Computed values

According to PET-OMat-S (machine-learned potential), TaNbW6 [Cmmm] has a B_0 of 265 GPa.

According to MVS, La₃PdGa₅ [No. 189] has an average DOS within approximately ±0.2 eV of the Fermi level of 0.410 states/eV per atom.

At the r²SCAN level, MgPb₃S₃Se [No. 160] shows an onset of the high-absorption region (α ≥ 10/μm) of 2.345 eV, a reflectance at 589 nm of 38.34 %, a refractive index at 589 nm of 4.235, a k (589 nm) of 0.262, a refractive index at 193 nm of 1.187 and a k (193 nm) of 1.601.

According to r²SCAN, ZnSbAs [No. 156] (ε_biax = -4.5% in the (0001) plane, all other strains zero) has an average DOS within approximately ±0.2 eV of the Fermi level of 0.318 states/eV per atom, an average v_F of 10.73 10⁵ m/s, a strain energy per atom of 48.28 meV per atom and an average in-plane normal stress (+ tensile, − compressive) of -8.609 GPa.

At the PBEsol level, CdSiBr₆ [No. 148] shows an electron effective mass m* of 0.28 m₀.

According to mBEEF, YBa₂Au₃O₆ [No. 123] (lattice fixed to that of YBa₂Cu₃O₆) (remark: doubtful) has an average DOS within approximately ±0.4 eV of the Fermi level of 0.145 states/eV per atom.

At the PBEsol level, ordered MnRu₂Sb₀.₂₅As₀.₇₅ [No. 221] (-1.5% uniaxial strain parallel to [001]) shows an average volume per atom of 13.5 A^3/atom.

At the TPSS level, RuCuZn2 [R-3m] (remark: doubtful: it includes the strain energy of another functional's geometry) shows an energy relative to the P4/mmm phase of 121.0 meV per atom.

According to MACE-MPA-0 (machine-learned potential), K₃Ba₆SbAs₂O₃ [No. 12] has an average volume per atom of 30.2 A^3/atom.

According to r²SCAN, Sb₂S₂Te [No. 139] has a reflectance at 589 nm of 59.41 %, a refractive index at 589 nm of 5.052, a k (589 nm) of 3.628, a refractive index at 193 nm of 1.159 and a k (193 nm) of 1.770.

At the AM05 level, ordered Ba₀.₅Sr₀.₅MgIn₃ [No. 21] ((001)-plane biaxial strain: -3%) shows an average DOS within approximately ±0.2 eV of the Fermi level of 0.329 states/eV per atom.

At the HSE06 level, Zr2Co3Ni [R-3m] (-0.75% biaxial strain in the (10-10) plane) shows an average volume per atom of 13.2 A^3/atom.

According to HISS, WIrNi₂Ge₂ [No. 99] has an average DOS within approximately ±0.2 eV of the Fermi level of 0.424 states/eV per atom.

According to PBEsol, Ca2MgAg4In3 [P-4m2] has a formation enthalpy of -0.25 eV per atom.

At the RPA@r²SCAN level, NbPd [No. 123] shows a formation enthalpy of -0.34 eV per atom.

At the PBEsol level, Co₅Ni₇ [No. 65] shows a net magnetic moment μ of 1.05 μB per atom.

According to rVV10, As2TeSeBr2 [Pm] has a harmonic average of the effective mass of holes over crystal directions of 0.933 m₀, a shear modulus (VRH average) of 12.74 GPa, a Hill-averaged Young's modulus of 32.94 GPa and a Voigt-Reuss-Hill Poisson ratio ν_VRH of 0.293.

At the LDA level, NbCo₂Cu₃Al₂ [No. 156] shows an average DOS within approximately ±0.2 eV of the Fermi level of 0.671 states/eV per atom.

According to PBEsol, MgSc₃S [No. 63] (remark: doubtful: it includes the strain energy of another functional's geometry) has a formation enthalpy of -0.82 eV per atom.

At the r²SCAN level, TlNa2Bi [Pmmn] shows an electron effective mass m* of 0.20 m₀.

According to SG4, InWN3 [Pmc21] has a median photon energy of the optical transitions of 3.697 eV.

At the PET-OMat-S (machine-learned potential) level, Ta₅Mn₄Ir [No. 123] (-1.2% uniaxial strain parallel to [110]) shows an average volume per atom of 14.7 A^3/atom.

According to r²SCAN, In6Al2O [Fm-3m] (on the lattice of Sc6Al2O) has an isotropic aggregate V_P of 4.172 km/s, an isotropic aggregate V_S of 1.555 km/s and an elastic-constant Debye temperature T_D of 196.2 K.

At the rVV10 level, Sn₆H₁₆O₄P₂ [No. 2] shows an average volume per atom of 15.0 A^3/atom.

According to HISS, TaWC₂ [No. 44] has an average DOS within approximately ±0.2 eV of the Fermi level of 0.514 states/eV per atom.

At the N12 level, ordered ZrTa₂MoSi₁.₅Ge₀.₅ [No. 5] shows a formation enthalpy of -0.62 eV per atom.

At the HSE06 level, LuCuSSe [No. 12] shows an average volume per atom of 21.6 A^3/atom.

At the r²SCAN+rVV10 level, NaFeSb₂O₆ [No. 146] (remark: not the ground state; doubtful: it includes the strain energy of another functional's geometry) shows a formation enthalpy of -1.64 eV per atom.

At the HSE06 level, Pt3Ir2Al [Cmmm] shows a calculated VBM–CBM gap of 0.00 eV.

At the r²SCAN level, Sr₆AsP₂At₃ [No. 12] ([100] axis strained by +2%, remaining dimensions unchanged) (remark: doubtful) shows an electron effective mass m* of 0.46 m₀.

According to r²SCAN, ordered Hf₀.₂₅Ti₀.₇₅O₂ [No. 8] has a calculated smallest valence-to-conduction band gap at the same k-point of 3.005 eV.

At the r²SCAN level, Mn₂PtCu₈ [No. 12] (remark: not the ground state) shows a formation enthalpy of -0.06 eV per atom.